When the pathway for CF₂ insertion into the H₃Si-NH₂ bond is calculated with CCSD(T) at the basis limit, the binding energy of the pre-reaction complex is -21.84 kJ/mol, the insertion TS energy relative to isolated reactants is 16.05 kJ/mol and the overall reaction energy is -159.84 kJ/mol. When the pathway for Si(OH)₂ insertion into the H₃Si-OH bond is calculated with CCSD(T) at the basis limit, the binding energy of the pre-reaction complex is 11.20 kJ/mol, the insertion TS energy relative to isolated reactants is 34.70 kJ/mol and the overall reaction energy is -150.62 kJ/mol. We ran CCSD(T) at the basis limit on the insertion of AlCl into H3SiH2Si-Cl and found that its binding energy of the pre-reaction complex is 13.97 kJ/mol, its insertion TS energy relative to isolated reactants is 56.04 kJ/mol and its overall reaction energy is -146.34 kJ/mol. When the insertion of AlCl into H3Si-OH is calculated with CCSD(T) at the basis limit, the binding energy of the pre-reaction complex is 30.83 kJ/mol, the insertion TS energy relative to isolated reactants is 42.94 kJ/mol and the overall reaction energy is -121.95 kJ/mol. We ran CCSD(T) at the basis limit on the insertion of AlF into ClH2Si-F and found that its binding energy of the pre-reaction complex is 14.91 kJ/mol, its insertion TS energy relative to isolated reactants is 86.68 kJ/mol and its overall reaction energy is -92.05 kJ/mol. We ran CCSD(T) (PySCF, basis: cc-pV(T+d)Z) on the pathway for SiF₂ insertion into the H₃CH₂Si-PH₂ bond and found that its binding energy of the pre-reaction complex is 13.92 kJ/mol. When the insertion of SiH(NH₂) into the H₃Ge–I bond is calculated with CCSD(T) at the basis limit, the binding energy of the pre-reaction complex is 12.55 kJ/mol, the insertion TS energy relative to isolated reactants is 34.16 kJ/mol and the overall reaction energy is -182.84 kJ/mol. When the pathway for Al(NH₂) insertion into the H₃Si-SH bond is calculated with MP2 (PySCF), the binding energy of the pre-reaction complex is 11.39 kJ/mol.